First-principles data

formula, symmetry, theory, shear modulus [GPa], Young modulus [GPa], transverse contraction ratio, density [g/cc], hydrostatic bulk modulus [GPa], Ranganathan–Ostoja-Starzewski anisotropy index, lab value
TlSnPS₄, Pna2₁, r2SCAN+rVV10, 12.1, 31.1, 0.28, 4.64, 23.9, 1.4, TlSnPS4 (orthorhombic): density = 4.61 g/cm³ (X-ray density)
Na₂Mn(SO₄)₂, C2/c, r2SCAN+U, 27.0, 67.6, 0.25, 3.07, 43.9, 0.44, -
Y₃Pt₈Ag, R3m, r2SCAN, 70.4, 186, 0.32, 14.6, 174, 0.28, -
DyMoO₄Cl, C2/m, r2SCAN, 23.1, 63.3, 0.37, 4.94, 80.5, 6.6, -
RbLi₇Si₂O₈, C2/m, r2SCAN, 41.9, 105, 0.25, 2.77, 69.2, 0.15, -
La2B4O9, P-1, r2SCAN, 75.3, 192, 0.27, 4.98, 137, 0.52, -
Mg₃Pd₄Al, I4/mmm, r2SCAN, 33.2, 91.1, 0.37, 7.15, 117, 5.4, -
C12H10BrNO, P-1, r2SCAN+rVV10, 4.5, 11.9, 0.34, 1.68, 11.0, 2.9, -
Zr₃Co, Cmcm, r2SCAN, 40.0, 106, 0.32, 6.93, 99.5, 0.15, density = 7.07 g/cm³ (PuBr3 (BRe3) type)
Ti11O18, P1, r2SCAN+U, 71.8, 189, 0.32, 4.25, 171, 0.03, -
lead(II) telluride (PbTe), P6₃/mmc, r2SCAN+rVV10, 18.5, 48.4, 0.31, 8.08, 41.8, 1.0, "PbTe (Fm-3m): shear modulus = 22.6 GPa, Young's modulus = 56.9 GPa, Poisson's ratio = 0.26, density = 8.2379 g/cm³ (single crystal, 303.2 K); PbTe (cubic, Fm-3m): bulk modulus = 41 GPa (polycrystal, 293 K)"
Ba2RhZn, P63/mmc, r2SCAN+rVV10, 5.1, 14.3, 0.39, 5.09, 19.2, 8.1, -